Relaxed structures from a DFT study of interstitial Ta at the 90° Shockley partial in Si (Fd-3m)

They can include metastable forms and reference structures, such as a clean host or a free molecule. Learned potentials proposed many of the starting structures, and made any amorphous part.

The defect in the dipole's cell (Si576Ta, net moment 1 μB), relaxed in r2SCAN:
577
Lattice="18.8433 -18.9121 -0.0004 21.0148 18.9121 -0.0003 0 0 15.3992" pbc="T T T"
Si 16.46 -12.986 0.036
Si 23.084 -12.995 0.042
Si 18.674 -12.204 0.033
Si 25.256 -12.162 0.036
Si 11.945 -9.822 0.022
Si 7.473 -6.653 0.044
Si 9.703 -5.784 0.041
Si 31.719 -2.787 0.038
Si 30.816 3.461 0.015
Si 30.766 5.851 0.026
Si 32.985 6.702 0.033
Si 26.258 9.055 0.001
Si 28.496 9.86 0.026
Si 15.153 12.183 0.016
Si 21.749 12.21 0.027
Si 17.331 13.007 0.024
Si 23.965 12.995 0.039
Si 21.008 -16.154 0.09
Si 16.562 -15.346 0.071
Si 9.693 -3.369 0.063
Si 5.062 -2.75 0.099
Si 26.082 -0.44 0.057
Si 31.393 -0.428 0.121
Si 35.365 2.767 0.076
Si 8.649 2.896 0.125
Si 4.342 3.565 0.095
Si 17.231 15.36 0.066
Si 23.866 15.355 0.078
Si 19.41 16.163 0.077
Si 4.737 -0.394 0.25
Si 37.937 -0.391 0.16
Si 2.479 0.4 0.176
Si 35.675 0.407 0.194
Si 9.092 0.618 0.529
Si 11.362 0.63 1.423
Si 28.031 -0.686 1.484
Si 15.746 -0.394 1.695
Si 24.626 0.382 1.741
Si 26.345 -3.674 1.834
Si 13.145 -3.47 1.824
Si 19.889 -3.547 1.841
Si 28.53 -2.937 1.826
Si 15.446 -2.739 1.823
Si 22.12 -2.745 1.838
Si 22.383 -0.393 1.799
Si 18.009 0.395 1.765
Si 18.284 2.745 1.822
Si 24.983 2.719 1.841
Si 11.778 2.912 1.783
Si 27.295 3.446 1.82
Si 20.52 3.547 1.841
Si 13.993 3.598 1.803
Si 14.053 5.938 1.842
Si 21.93 -9.864 1.92
Si 15.294 -9.834 1.923
Si 28.515 -9.798 1.868
Si 17.524 -9.055 1.915
Si 24.123 -9.069 1.914
Si 10.815 -9.02 1.95
Si 30.723 -6.785 1.858
Si 17.553 -6.692 1.878
Si 24.122 -6.736 1.882
Si 26.319 -5.989 1.868
Si 19.783 -5.906 1.874
Si 32.884 -5.935 1.925
Si 13.082 -5.85 1.876
Si 27.354 5.838 1.879
Si 20.631 5.906 1.871
Si 29.606 6.632 1.943
Si 16.258 6.708 1.863
Si 22.865 6.696 1.882
Si 9.685 6.798 1.861
Si 29.611 9.036 1.95
Si 16.275 9.054 1.896
Si 22.897 9.06 1.914
Si 11.898 9.811 1.863
Si 25.129 9.845 1.928
Si 18.473 9.856 1.909
Si 18.432 12.211 1.943
Si 17.695 -16.145 2.004
Si 19.891 -15.356 2.006
Si 13.098 -13.006 1.966
Si 19.782 -13.002 1.964
Si 15.323 -12.205 1.956
Si 21.978 -12.213 1.961
Si 10.825 -6.616 1.954
Si 6.315 -5.887 1.974
Si 32.807 -3.587 1.96
Si 6.242 -3.514 2.011
Si 34.957 -2.748 1.988
Si 8.463 -2.648 2.023
Si 31.958 2.695 1.99
Si 5.44 2.766 2.03
Si 34.187 3.535 1.992
Si 7.569 3.658 2.038
Si 7.508 5.989 1.968
Si 25.104 12.216 1.959
Si 20.632 13.002 1.956
Si 20.526 15.358 1.994
Si 22.725 16.148 2.009
Si 1.406 -0.403 2.091
Si 34.517 -0.41 2.099
Si 39.012 0.408 2.075
Si 32.182 0.331 2.204
Si 5.806 0.419 2.199
Si 8.086 -0.311 2.387
Si 12.378 -0.302 3.419
Si 27.789 0.341 3.568
Si 14.673 0.407 3.597
Si 29.615 -3.744 3.743
Si 12.023 -2.643 3.74
Si 19.069 -0.4 3.707
Si 25.555 -0.394 3.727
Si 21.316 0.407 3.726
Si 14.999 2.751 3.722
Si 10.776 3.759 3.734
Si 18.631 -9.847 3.846
Si 25.219 -9.835 3.843
Si 20.844 -9.059 3.84
Si 27.417 -9.062 3.801
Si 14.166 -9.047 3.843
Si 14.193 -6.666 3.806
Si 20.865 -6.701 3.807
Si 27.408 -6.746 3.789
Si 29.622 -6.051 3.768
Si 16.446 -5.902 3.798
Si 23.075 -5.904 3.802
Si 16.544 -3.539 3.757
Si 23.165 -3.549 3.774
Si 18.804 -2.753 3.762
Si 25.375 -2.759 3.752
Si 28.362 2.653 3.768
Si 21.612 2.756 3.761
Si 17.221 3.54 3.75
Si 23.879 3.542 3.761
Si 17.324 5.898 3.784
Si 23.975 5.905 3.801
Si 10.78 6.064 3.773
Si 12.998 6.743 3.772
Si 19.539 6.698 3.799
Si 26.232 6.665 3.806
Si 26.257 9.049 3.844
Si 12.996 9.064 3.789
Si 19.568 9.058 3.829
Si 21.784 9.848 3.842
Si 15.187 9.855 3.817
Si 15.146 12.196 3.846
Si 21.009 -16.156 3.938
Si 16.554 -15.351 3.92
Si 16.456 -12.991 3.885
Si 23.082 -12.998 3.892
Si 18.67 -12.207 3.883
Si 25.255 -12.167 3.888
Si 11.927 -9.848 3.873
Si 7.473 -6.655 3.893
Si 9.703 -5.785 3.891
Si 9.693 -3.369 3.913
Si 31.741 -2.866 3.922
Si 5.063 -2.75 3.947
Si 35.355 2.762 3.923
Si 30.711 3.378 3.889
Si 4.342 3.562 3.944
Si 30.712 5.795 3.883
Si 32.946 6.665 3.885
Si 28.493 9.859 3.874
Si 21.749 12.209 3.876
Si 17.327 13.009 3.868
Si 23.965 12.995 3.889
Si 17.221 15.362 3.907
Si 23.867 15.355 3.927
Si 19.402 16.162 3.919
Si 37.904 -0.395 3.982
Si 2.48 0.399 4.022
Si 35.625 0.397 4.007
Si 8.651 2.896 3.975
Si 4.737 -0.395 4.098
Si 31.242 -0.591 4.252
Si 9.096 0.618 4.378
Si 29.009 -0.632 5.257
Si 11.366 0.63 5.275
Si 28.617 -2.909 5.649
Si 15.744 -0.393 5.553
Si 18.005 0.397 5.629
Si 11.777 2.912 5.634
Si 28.517 -9.803 5.722
Si 30.721 -6.781 5.703
Si 17.549 -6.694 5.729
Si 24.15 -6.704 5.728
Si 13.081 -5.851 5.726
Si 19.779 -5.906 5.728
Si 26.354 -5.933 5.707
Si 26.404 -3.596 5.675
Si 13.145 -3.471 5.674
Si 19.881 -3.548 5.696
Si 15.445 -2.739 5.676
Si 22.111 -2.745 5.697
Si 22.343 -0.391 5.672
Si 24.57 0.414 5.665
Si 18.289 2.746 5.674
Si 24.955 2.752 5.698
Si 20.528 3.547 5.691
Si 27.257 3.492 5.696
Si 13.992 3.597 5.654
Si 14.054 5.936 5.691
Si 20.633 5.907 5.721
Si 27.333 5.868 5.739
Si 16.257 6.711 5.71
Si 22.868 6.695 5.731
Si 9.687 6.794 5.713
Si 16.274 9.058 5.738
Si 11.897 9.813 5.712
Si 17.697 -16.144 5.847
Si 13.092 -13.013 5.813
Si 19.787 -12.998 5.812
Si 15.319 -12.208 5.804
Si 21.983 -12.204 5.81
Si 21.942 -9.851 5.769
Si 15.291 -9.838 5.772
Si 17.521 -9.057 5.765
Si 10.812 -9.022 5.799
Si 24.137 -9.046 5.763
Si 10.824 -6.618 5.804
Si 32.9 -5.972 5.785
Si 6.315 -5.887 5.823
Si 32.835 -3.64 5.832
Si 34.97 -2.757 5.844
Si 31.955 2.667 5.836
Si 34.179 3.528 5.836
Si 7.509 5.987 5.818
Si 29.593 6.632 5.798
Si 29.608 9.036 5.8
Si 22.898 9.059 5.764
Si 25.131 9.839 5.775
Si 18.473 9.856 5.756
Si 18.431 12.211 5.788
Si 25.105 12.211 5.808
Si 20.631 13.003 5.802
Si 20.525 15.359 5.838
Si 19.894 -15.353 5.852
Si 6.242 -3.516 5.859
Si 8.463 -2.649 5.872
Si 1.395 -0.405 5.929
Si 38.993 0.404 5.904
Si 5.442 2.765 5.879
Si 7.57 3.657 5.887
Si 22.724 16.148 5.855
Si 34.596 -0.409 5.975
Si 5.81 0.419 6.045
Si 32.31 0.32 6.105
Si 8.089 -0.312 6.235
Si 12.378 -0.302 7.274
Si 28.038 0.317 7.269
Si 25.747 -0.398 7.494
Si 14.674 0.408 7.455
Si 27.417 -9.049 7.647
Si 27.413 -6.728 7.636
Si 29.631 -6.049 7.623
Si 16.446 -5.901 7.649
Si 23.091 -5.892 7.649
Si 29.633 -3.743 7.593
Si 16.544 -3.538 7.609
Si 23.192 -3.535 7.618
Si 18.803 -2.751 7.618
Si 25.412 -2.741 7.598
Si 12.023 -2.643 7.591
Si 19.07 -0.399 7.573
Si 21.318 0.409 7.607
Si 28.405 2.655 7.594
Si 15 2.753 7.573
Si 21.607 2.759 7.622
Si 17.222 3.543 7.6
Si 23.87 3.551 7.628
Si 10.774 3.757 7.585
Si 17.323 5.902 7.633
Si 10.78 6.061 7.625
Si 12.998 6.741 7.62
Si 19.54 6.697 7.649
Si 12.998 9.061 7.636
Si 16.46 -12.987 7.732
Si 23.085 -12.995 7.74
Si 18.675 -12.202 7.73
Si 25.257 -12.162 7.736
Si 11.93 -9.844 7.722
Si 18.637 -9.842 7.694
Si 25.223 -9.829 7.691
Si 20.851 -9.051 7.689
Si 14.168 -9.045 7.693
Si 7.472 -6.653 7.743
Si 14.193 -6.664 7.656
Si 20.878 -6.693 7.654
Si 9.702 -5.784 7.74
Si 30.735 3.388 7.736
Si 30.723 5.802 7.728
Si 23.97 5.913 7.66
Si 26.227 6.674 7.672
Si 32.953 6.67 7.733
Si 19.568 9.057 7.679
Si 26.255 9.055 7.702
Si 15.194 9.839 7.67
Si 21.784 9.849 7.691
Si 28.493 9.861 7.724
Si 15.161 12.172 7.703
Si 21.748 12.209 7.723
Si 17.335 13.003 7.719
Si 23.966 12.991 7.737
Si 21.012 -16.154 7.784
Si 16.564 -15.346 7.763
Si 9.693 -3.369 7.763
Si 31.769 -2.89 7.778
Si 5.063 -2.751 7.795
Si 37.942 -0.393 7.841
Si 35.368 2.763 7.765
Si 8.649 2.895 7.825
Si 4.343 3.565 7.792
Si 17.237 15.355 7.758
Si 23.867 15.352 7.774
Si 19.414 16.16 7.77
Si 4.739 -0.395 7.939
Si 2.484 0.4 7.857
Si 35.684 0.404 7.874
Si 31.345 -0.604 8.115
Si 9.09 0.617 8.229
Si 29.1 -0.624 9.092
Si 11.358 0.629 9.125
Si 15.75 -0.394 9.411
Si 26.42 -3.574 9.535
Si 13.145 -3.469 9.525
Si 19.9 -3.54 9.542
Si 28.639 -2.893 9.504
Si 15.445 -2.738 9.527
Si 22.138 -2.739 9.543
Si 22.456 -0.391 9.502
Si 18.016 0.397 9.493
Si 24.733 0.407 9.467
Si 18.285 2.748 9.526
Si 24.994 2.752 9.539
Si 11.777 2.911 9.484
Si 20.523 3.547 9.548
Si 27.293 3.466 9.54
Si 13.991 3.601 9.505
Si 14.051 5.941 9.543
Si 15.298 -9.832 9.62
Si 21.947 -9.845 9.618
Si 28.516 -9.797 9.568
Si 17.528 -9.051 9.614
Si 10.815 -9.018 9.648
Si 24.142 -9.04 9.611
Si 30.733 -6.791 9.551
Si 17.558 -6.688 9.577
Si 24.16 -6.696 9.577
Si 32.913 -5.986 9.636
Si 19.791 -5.9 9.575
Si 26.362 -5.916 9.559
Si 13.082 -5.849 9.576
Si 27.353 5.85 9.587
Si 20.631 5.908 9.575
Si 29.606 6.636 9.645
Si 16.257 6.709 9.563
Si 22.863 6.702 9.586
Si 9.685 6.799 9.561
Si 29.611 9.039 9.648
Si 16.276 9.054 9.596
Si 22.895 9.064 9.616
Si 11.901 9.807 9.56
Si 25.13 9.84 9.632
Si 18.475 9.853 9.607
Si 18.436 12.206 9.639
Si 17.708 -16.139 9.693
Si 19.902 -15.347 9.7
Si 13.104 -13.005 9.659
Si 19.792 -12.992 9.66
Si 15.329 -12.202 9.651
Si 21.988 -12.199 9.658
Si 10.824 -6.615 9.653
Si 6.313 -5.886 9.673
Si 32.864 -3.657 9.682
Si 6.239 -3.514 9.71
Si 34.991 -2.759 9.693
Si 8.461 -2.648 9.723
Si 39.045 0.414 9.746
Si 31.986 2.674 9.678
Si 5.438 2.766 9.729
Si 34.203 3.536 9.679
Si 7.567 3.658 9.737
Si 7.508 5.989 9.667
Si 25.103 12.213 9.662
Si 20.635 12.999 9.653
Si 20.531 15.355 9.689
Si 22.73 16.147 9.704
Si 1.427 -0.402 9.774
Si 34.644 -0.407 9.827
Si 5.799 0.419 9.896
Si 32.37 0.334 9.957
Si 8.081 -0.311 10.085
Si 12.371 -0.302 11.12
Si 28.124 0.316 11.109
Si 14.663 0.41 11.299
Si 29.66 -3.755 11.432
Si 12.02 -2.643 11.44
Si 19.125 -0.401 11.419
Si 25.816 -0.43 11.365
Si 21.408 0.403 11.444
Si 28.501 2.693 11.433
Si 14.998 2.753 11.423
Si 10.774 3.759 11.433
Si 18.641 -9.84 11.543
Si 25.224 -9.826 11.54
Si 20.853 -9.051 11.538
Si 14.177 -9.035 11.541
Si 27.419 -9.045 11.496
Si 14.2 -6.657 11.504
Si 20.88 -6.696 11.504
Si 27.418 -6.724 11.485
Si 29.641 -6.057 11.467
Si 16.454 -5.896 11.497
Si 23.092 -5.899 11.5
Si 16.553 -3.533 11.456
Si 23.194 -3.547 11.469
Si 25.409 -2.751 11.471
Si 18.817 -2.749 11.463
Si 21.63 2.759 11.466
Si 17.22 3.544 11.452
Si 23.887 3.545 11.459
Si 17.322 5.902 11.486
Si 23.976 5.907 11.504
Si 10.779 6.065 11.473
Si 12.996 6.748 11.473
Si 19.538 6.701 11.501
Si 26.235 6.654 11.516
Si 12.995 9.07 11.493
Si 19.567 9.06 11.532
Si 15.193 9.843 11.527
Si 21.783 9.85 11.545
Si 21.009 -16.153 11.637
Si 16.578 -15.338 11.612
Si 16.469 -12.98 11.58
Si 23.084 -12.994 11.591
Si 18.681 -12.198 11.579
Si 25.256 -12.16 11.586
Si 11.939 -9.831 11.57
Si 7.471 -6.652 11.593
Si 9.702 -5.784 11.59
Si 9.691 -3.368 11.612
Si 31.795 -2.894 11.614
Si 5.062 -2.749 11.647
Si 35.389 2.773 11.611
Si 30.794 3.421 11.582
Si 4.341 3.566 11.643
Si 30.746 5.823 11.572
Si 32.972 6.688 11.58
Si 26.261 9.045 11.554
Si 28.495 9.861 11.572
Si 15.16 12.177 11.566
Si 21.748 12.21 11.578
Si 17.339 12.998 11.57
Si 23.965 12.996 11.59
Si 17.243 15.347 11.61
Si 23.866 15.356 11.627
Si 19.42 16.158 11.62
Si 37.998 -0.39 11.673
Si 2.477 0.401 11.721
Si 35.772 0.422 11.689
Si 8.648 2.896 11.674
Si 4.735 -0.394 11.798
Si 31.39 -0.601 11.924
Si 9.087 0.618 12.078
Si 29.191 -0.718 12.94
Si 11.356 0.63 12.974
Si 15.747 -0.393 13.243
Si 28.645 -2.942 13.342
Si 18.013 0.397 13.314
Si 24.711 0.416 13.34
Si 11.775 2.912 13.333
Si 28.517 -9.795 13.417
Si 30.722 -6.767 13.419
Si 17.556 -6.69 13.427
Si 24.159 -6.699 13.43
Si 19.787 -5.908 13.424
Si 26.362 -5.92 13.41
Si 13.084 -5.848 13.425
Si 19.89 -3.551 13.392
Si 26.417 -3.582 13.398
Si 13.146 -3.469 13.372
Si 22.131 -2.776 13.399
Si 15.447 -2.737 13.372
Si 22.462 -0.435 13.387
Ta 27.166 1.011 13.41
Si 18.293 2.746 13.37
Si 24.938 2.753 13.396
Si 20.534 3.549 13.389
Si 27.36 3.505 13.382
Si 13.989 3.599 13.354
Si 14.051 5.938 13.392
Si 20.633 5.908 13.42
Si 16.256 6.71 13.415
Si 22.868 6.694 13.433
Si 9.686 6.8 13.41
Si 16.275 9.055 13.449
Si 11.896 9.824 13.418
Si 13.119 -12.986 13.508
Si 19.788 -12.995 13.513
Si 15.34 -12.192 13.501
Si 21.985 -12.201 13.51
Si 15.302 -9.825 13.47
Si 21.945 -9.848 13.469
Si 17.531 -9.05 13.463
Si 10.82 -9.016 13.498
Si 24.141 -9.042 13.462
Si 10.826 -6.613 13.502
Si 32.905 -5.966 13.495
Si 6.314 -5.887 13.523
Si 34.987 -2.765 13.537
Si 32.028 2.706 13.512
Si 34.231 3.561 13.528
Si 27.36 5.878 13.459
Si 7.508 5.99 13.517
Si 29.627 6.642 13.494
Si 29.613 9.045 13.497
Si 22.898 9.058 13.465
Si 25.13 9.84 13.478
Si 18.473 9.856 13.46
Si 18.434 12.21 13.496
Si 25.104 12.214 13.509
Si 20.633 13.003 13.507
Si 20.528 15.36 13.545
Si 17.699 -16.141 13.552
Si 19.896 -15.35 13.555
Si 32.84 -3.632 13.551
Si 6.24 -3.514 13.561
Si 8.461 -2.648 13.573
Si 1.408 -0.401 13.642
Si 34.75 -0.403 13.615
Si 39.014 0.409 13.626
Si 5.439 2.767 13.579
Si 7.568 3.659 13.587
Si 22.727 16.15 13.559
Si 5.803 0.42 13.749
Si 32.545 0.383 13.676
Si 8.083 -0.311 13.937
Si 12.376 -0.302 14.967
Si 29.145 0.328 15.141
Si 14.671 0.408 15.143
Si 19.084 -0.403 15.242
Si 27.42 -9.047 15.345
Si 27.412 -6.727 15.338
Si 29.627 -6.022 15.34
Si 16.453 -5.896 15.346
Si 29.612 -3.708 15.324
Si 16.548 -3.535 15.304
Si 23.199 -3.55 15.325
Si 18.809 -2.752 15.31
Si 25.402 -2.726 15.313
Si 12.023 -2.643 15.289
Si 21.341 0.408 15.275
Si 28.558 2.66 15.338
Si 15 2.752 15.269
Si 21.615 2.759 15.316
Si 17.223 3.542 15.297
Si 23.875 3.534 15.339
Si 10.774 3.76 15.284
Si 17.324 5.899 15.334
Si 10.779 6.065 15.323
Si 12.997 6.744 15.321
Si 19.539 6.699 15.348
Si 12.996 9.065 15.339
Si 18.635 -9.844 15.394
Si 25.223 -9.828 15.391
Si 20.848 -9.056 15.389
Si 14.18 -9.031 15.392
Si 14.2 -6.655 15.355
Si 20.875 -6.699 15.354
Si 23.087 -5.902 15.351
Si 23.973 5.9 15.355
Si 26.224 6.671 15.382
Si 19.568 9.058 15.38
Si 15.19 9.846 15.377
Si 21.784 9.849 15.392
